[rev-vdW-DF2] splitting of adsorbed SiH3CH3 into adsorbed SiH2CH3 and one hydrogen adatom on Si-terminated Mo3Si(110) with silicon predeposited at an areal density of 17.7 atoms/nm², 1.35 nm² cell (remark: not checked against measurements; the surface itself rearranges; the layer rearranges into a lower form than its reference; the search may have missed a lower arrangement of the layer): ΔE_rxn (species adsorbed separately) = -0.56 eV
[r²SCAN+rVV10] N-covered Nb(110) at a coverage of 6.5 N atoms/nm², starting from the clean surface, 0.92 nm² cell (remark: a rebuilt layer, which a real surface needn't reach): number of broken back bonds per cell = 2
[r²SCAN on HSE06 geometries] monoclinic ZrO2 in P2_1/c, Cr on the Zr site (Cr_Zr), charge +1, spin 1/2, about C1 symmetry, nucleus: Cr with 6 O at 1.62 to 2.28 Å, part of the defect and with the most spin: ∫(ρ↑ − ρ↓) dV over the atom's Voronoi cell = 1.128 electrons
[rev-vdW-DF2] CHNH* dissociating to CH* + NH* on Al/Cu-terminated θ-CuAl2 (101) (remark: not checked against measurements): ΔE_rxn (species adsorbed separately) = -0.44 eV
[RPBE at r²SCAN's lattice] 3C-SiC in F-43m, N interstitial (N_i), 3C polytype, charge -1, C1 symmetry, local vibrational mode: the 2nd highest of 2, mostly of atoms other than the defect's N (remark: may lie within the host's longitudinal optical band): harmonic frequency ω = 970 cm^-1
[B3LYP-D4/C-PCM] intermediate in the aqueous oxidation of the Si-Si bond of Si(OH)F-Si on an edge of a ten-atom cage cut from silicon and capped with H, as on a (100) face (a cluster model of silicon) by H2O2 with F⁻, 3 further explicit waters, etchant at 1 mol/L, its parts already together, multistep oxidation; at this point: adduct: Si–Si_LG distance (LG: leaving group) = 2.376 Å
[r²SCAN+rVV10//rev-vdW-DF2] elementary step Al(C2H5)Cl* → Al(C2H5)* + Cl* on D0₂₃-type ZrAl3(110) with Al termination (remark: the same calculation in rev-vdW-DF2 missed its lab check): transition-state energy relative to the adsorbed reactant = 0.16 eV
[LAK on r²SCAN geometries] Be-substituted GaAlAs2 (P-4m2, 12.5% of the Al sublattice, dopant concentration 1.4×10²¹ cm⁻³), ordered alloy, periodic array of neutral dopants, at the undoped r2SCAN lattice, no spin-orbit coupling (remark: the same calculation in HSE06 missed its lab check): blue shift of the absorption edge = 0.267 eV, optical (conductivity) effective mass of holes = 0.520 mₑ, intraband plasma frequency = 1.90 eV